Calculated properties

HSE06 on r2SCAN geometries run on amorphous In-Ga-Zn oxide (In:Ga:Zn = 2:3:1), In atom (neighbours O at 2.13, 2.16, 2.18, 2.19, 2.26 and 2.26 Å; nearest metal Zn at 2.86 Å; 2.67 Å from the defect) at interstitial H (charge +1; as a hydroxyl; nearest metals Ga at 2.6 Å, Zn at 2.6 Å, In at 2.7 Å, In at 2.7 Å and In at 2.7 Å) (remark: such values missed their lab check, which had only other elements; a learned potential made the glass; the structure isn't a minimum in HSE06; includes a lasting rearrangement of the glass) finished: ¹¹⁵In quadrupole coupling C_Q (eQV_zz/h) = 159 MHz, EFG asymmetry parameter η = 0.56
rev-vdW-DF2 run on a layer of atomic O on the Si/Ti-terminated C54-TiSi2(131) surface, axes a < b < c, 5.4 O atoms/nm² (remark: this method missed its lab check on pure metals) finished: per-O average adsorption energy relative to gaseous H2O minus gaseous H2, negative if exothermic = -1.70 eV
rev-vdW-DF2 run on surface reaction CH3OH_ads → CH3_ads + OH_ads on Ru(10-15) with an O precoverage of 8.9 × 10¹⁴ atoms/cm², 1.35 nm² of surface per periodic cell (remark: this method missed its lab check on clean surfaces' barriers; the layer rearranges into a higher form than its reference, and a lower one may exist; the search may have missed a lower arrangement of the layer) finished: E_TS − E(separately adsorbed products) = 1.71 eV
RPBE//r2SCAN+rVV10 run on unfunctionalized a-InGaZnO4, reaction Si2Cl6 → SiCl3* + SiCl3* (dissociative adsorption; SiCl3 = trichlorosilyl), calculated in a cell of 1.16 square nanometers (remark: not checked against measurements; one patch of a glass that a learned potential made) finished: pre-reaction adsorption energy (negative = energetically favorable) = 0.18 eV, reaction energy relative to the separated reactants = -1.15 eV, ΔE_r (separated reactants → product) at the best site found = -1.11 eV